Calculated properties

r2SCAN meta-GGA predicts that neutral V_Se (site 2 of 5) in Zn5CdSSe5 [No. 8] (36-atom cell, from the pure elements) has a defect formation energy of 3.2 eV.
PET-OMAD-S (machine-learned potential) predicts that neutral V_Zr in Ga5IrZr3 [No. 157] (27-atom cell, from the pure elements) has a defect formation energy of 2.7 eV.